According to r²SCAN ΔSCF on r²SCAN+rVV10 geometries, a surface Ru atom (bonded to 9 Ru, and to Hf of the adsorbate; level with the adsorbate-free surface's top heavy atom; one of 2 alike) beside reacted HfCp2Cl2 (split into C10H10ClHf (on Ru) and Cl (on Ru)) on pristine Ru(0001) (adsorbed at an areal density of 0.99/nm²) (remark: its lab check passed, but had no case like this; other products may be lower) has a Ru 3d5/2 binding energy (referenced to the Fermi level, calibrated to one measured line) of 279.52 eV, a Ru 3d5/2 CLS relative to the substrate component of -0.48 eV, a Ru 3d5/2 core-level shift excluding final-state screening, relative to the same line of the substrate of -0.49 eV and a screening component of the substrate-referenced ruthenium 3d5/2 binding-energy shift of 0.01 eV.